Simulation summary

rev-vdW-DF2 gives the band of the Hf-Cl stretch of Cl bonded to Hf (mixed with the Hf-O stretch of OH bonded to Hf and Sn; one mode per cell) at the reacting site after the step Sn-O-H* + HfCl4 → Sn-O-HfCl3* + HCl (earlier: SnCl4 binds at O-H and loses Cl as HCl, then H2O replaces the grafted group's Cl with OH, releasing HCl (three times)) on α-cristobalite SiO2(101) with 4.9 single silanols per nm² (1.6 nm² cell) (remark: not checked against measurements; the product may have lower forms; less sure, as it couples to atoms that were held) an I_IR per cell (E ⊥ surface) of 26 km/mol.